| Crystal | System | Theory | Remark | E(+2/+1) − E_V(β-Ga2O3) [eV] | Transition level below conduction band of β-Ga2O3 (+2/+1) [eV] | (+2/+1) charge transition level above the a-Al2O3 VBM [eV] | Trap depth below the conduction band of amorphous Al2O3, +2/+1 transition [eV] | E(+2/0) − E_V(β-Ga2O3) [eV] | Transition level below conduction band of β-Ga2O3 (+2/0) [eV] |
|---|---|---|---|---|---|---|---|---|---|
| O monovacancy close to the am-Al2O3/beta-Ga2O3(-201) heterointerface | z = 1.9 Å into a-Al2O3 (z = 0 at interface 2), bonding neighbors: 3 Al | HSE06 | one site in one model; one charge is only metastable; a lower structure may be missing; this method missed its lab check | 5.25 | -1.06 | 4.54 | 0.90 | 4.61 | -0.42 |